First-principles data

The (11$\bar{2}$0) face of ZnZr$_{2}$N (space group R$\bar{3}$m, No. 166) (t$_{film}$ = 8.1 Å) was studied in r2SCAN meta-GGA, where its average nearest-neighbor distance equals 2.335 Å, its height difference between the highest and lowest nuclei in the film equals 6.448 Å and its shortest interatomic distance equals 2.089 Å.
The V$_{\mathrm{K}}$[0] defect (site 1 of 2) in PbTa$_{2}$K$_{3}$O$_{9}$ (space group P$\bar{3}$m1, No. 164) (30-atom simulation cell) was studied in mBEEF, where its N(E) within ~0.4 eV of E$_{F}$ equals 0.573 states/eV per atom.